Simulation summary

amorphous InZnO_x (In/Zn = 1/5), hydroxyl's H at interstitial H (charge -1; with two electrons trapped on metals) by r²SCAN (remark: such values missed their lab check, which had only other elements; a learned potential made the glass; most sites may ionize in a larger cell; some sites include a lasting rearrangement of the glass; most sites are probably less stable than at charge +1) -> avg. absolute ²H QCC (C_Q, 24 sites) 0.220 MHz, smallest ²H NMR quadrupolar coupling magnitude C_Q in a set of 24 sites 0.145 MHz, max. absolute ²H QCC (C_Q, 24 sites) 0.300 MHz, variability (1 SD) in the magnitude of the ²H QCC (C_Q) across 24 sites 0.046 MHz, mean magnitude of the ²H quadrupolar coupling constant C_Q over the 8 sites whose O is bonded to 1 In and 2 Zn 0.210 MHz, ⟨abs(C_Q)⟩ of ²H over 3 sites whose O is bonded to 2 Zn 0.217 MHz
O-vacancy–2H complex near the interface of a SiO2 overlayer on the polar GaN faces, 2.5 Å deep in a-SiO2 on Ga-face GaN (0001), interface 1 by r²SCAN (remark: one site in one model; the defect moves or rebonds away from this site; the passivant doesn't stay bonded at the defect; not checked against measurements) -> binding energy (positive if bound) relative to 2 separate atoms of interstitial H 3.9 Å into the amorphous SiO2 (Fermi level at the VBM of GaN) -1.96 eV
amorphous Zr2Al2O7 network, reaction Al-O + H2 → Al-H + H-O of one molecule with one Al-O bond, scission of one typical 1.83 Å bond, first shell of attacked Al: 5 O, of departing O: 2 Al + 1 Zr, O-centered angles involving this bond 105° and 152° by r2SCAN+rVV10 (remark: not checked against measurements; a learned potential made the glass; the search is unsure in glasses with a metal) -> energy of the unreacted molecule adjacent to the bond vs. the isolated molecule and guest-free glass 0.59 eV
NH2 added to a Si dangling bond backed by two N and one O, near the interface between Si2N2O and the (001) face of Si, 3.4 Å from interface 2 on the amorphous Si2N2O side by HISS (remark: one site in one model; shallow levels aren't counted; a lower structure may be missing; the passivant also bonds to other atoms) -> defect charge stable across the Si bandgap 0.00 e